First-principles data

r²SCAN ΔSCF on r²SCAN+rVV10 geometries run on clean surface of Al₂O₃ in the amorphous phase, surface Al atom (bonded to 3 O, and to N of the adsorbate; 0.2 Å below the adsorbate-free surface's top heavy atom) beside intact adsorbed aniline, coverage 0.90 × 10¹⁴ cm⁻² (remark: one small patch, and a learned potential made the glass; its calibration, in a metal, may not carry over) finished: Al 2p3/2 core ionization energy (relative to the vacuum level of the surface with no adsorbate, calibrated using one experimental peak) = 79.33 eV
PBEsol ΔSCF on r²SCAN+rVV10 geometries run on clean (101̄0) surface of GaN, Al atom (bonded to O and 2 C, and to N of the surface) of intact adsorbed AlMe2(OiPr), coverage 1.01 × 10¹⁴ cm⁻² (remark: its lab check passed, but had no case like this; its calibration, in a metal, may not carry over; at best metastable, as a reacted form is lower) finished: Al 2p3/2 core ionization energy (relative to the vacuum level of the surface with no adsorbate, calibrated using one experimental peak) = 77.45 eV